Computed values

Compound & Space group & Method & Theoretical band-gap energy (incl. SOC) [eV] \\
\hline
Sc-Rh-Ir compound ScRh$_{6}$Ir & P4/mmm & DFT (r2SCAN) & 0.00 \\
Pd-Au-Al compound Pd$_{12}$Au$_{6}$Al & R$\bar{3}$ & DFT (r2SCAN) & 0.00 \\